| Compound | System | Functional | Remark | Result |
|---|---|---|---|---|
| bare α-Al2O3(0001) | Si atom (in C4H12NSi; bonded to 2 C and N, and to O of the surface) of reacted SiMe2(NMe2)2 (split into C4H12NSi (on Al and O) and C2H6N (on Al)), coverage 0.73 per nm² | r2SCAN ΔSCF on r2SCAN+rVV10 geometries | not checked against measurements; other products may be lower | Si 2p3/2 core-electron binding energy shift (ΔCEBE) relative to Si attached to 2 N and 2 C in gaseous (Me2N)2SiMe2 0.74 eV; initial-state part of the Si 2p3/2 shift (relative to Si bonded to 2 N and 2 C in gaseous SiMe2(NMe2)2) 1.58 eV; final-state (screening) part of the Si 2p3/2 shift (relative to Si bonded to 2 N and 2 C in gaseous SiMe2(NMe2)2) -0.84 eV |
| bare Ru(0001) | Si atom (bonded to 4 Cl) of intact adsorbed SiCl4, coverage 0.99 per nm² | r2SCAN ΔSCF on r2SCAN+rVV10 geometries | not checked against measurements; at best metastable, as a reacted form is lower | ΔEB(Si 2p3/2) relative to Si bound to 4 Cl in SiCl4(g), with the adsorbate-free work function φ added to the Fermi-referenced EB -1.82 eV; initial-state Si 2p3/2 binding energy shift (vs. Si bound to 4 Cl in gaseous SiCl4, work function of the adsorbate-free surface added) 1.36 eV; screening contribution ΔE_scr to the Si 2p3/2 XPS shift from Si with 4 Cl nearest neighbours in SiCl4 vapour, after adding the surface's pre-adsorption work function -3.18 eV |